| Crystal | Case | Theory | Remark | Result |
|---|---|---|---|---|
| gallium zinc oxide (amorphous, 5 Ga per 1 Zn) | O atom (bonded to 3 Ga; 3.56 Å from the defect) at interstitial H (charge -1; as H on metal; nearest metals Ga at 1.7 Å, Ga at 1.9 Å, Ga at 2.7 Å, Ga at 3.3 Å and Ga at 3.4 Å) | r²SCAN | such values missed their lab check; a learned potential made the glass; usually not the lowest form at this charge | nuclear quadrupole coupling constant C_Q of ¹⁷O 5.75 MHz; asymmetry parameter η of the electric field gradient tensor 0.28 |
| amorphous In-Ga-Zn-O (In:Ga:Zn = 1:1:4) | O atom (bonded to 2 In and 2 Zn; 2.56 Å from the defect) at an O vacancy holding one H (charge -1; as H on metal; the missing O was bonded to 1 In and 2 Zn; nearest metals Zn at 1.6 Å, Zn at 1.8 Å, In at 1.8 Å, Zn at 2.8 Å and In at 2.9 Å) | HSE06 on r²SCAN geometries | such values missed their lab check; a learned potential made the glass; metals trap two of the electrons, and in HSE06 such forms are almost never as stable as charge +1 | nuclear quadrupole coupling constant C_Q of ¹⁷O -1.85 MHz |
| indium gallium oxide (amorphous, 1 In per 5 Ga) | O atom (bonded to 1 In and 2 Ga; 3.49 Å from the defect) at interstitial H (charge +1; as a hydroxyl; nearest metals Ga at 2.4 Å, Ga at 2.5 Å, Ga at 2.7 Å, Ga at 2.7 Å and In at 3.5 Å) | LAK on r²SCAN geometries | such values missed their lab check; a learned potential made the glass; includes a lasting rearrangement of the glass | nuclear quadrupole coupling constant C_Q of ¹⁷O 4.48 MHz |
| amorphous InGaZnO4 | O atom (bonded to 2 In and 2 Zn; 2.94 Å from the defect) at an O vacancy with one H 2.4 Å away (charge -1; as H on metal; the missing O was bonded to 3 In and 1 Ga; the metals nearest to the vacant site are Ga at 1.4 Å, In at 1.9 Å, In at 2.1 Å, In at 2.5 Å and Ga at 3.4 Å) | r²SCAN | such values missed their lab check; a learned potential made the glass; it may ionize in a larger cell; metals trap two of the electrons, and in HSE06 such forms are almost never as stable as charge +1 | nuclear quadrupole coupling constant C_Q of ¹⁷O 3.75 MHz; asymmetry parameter η of the electric field gradient tensor 0.34 |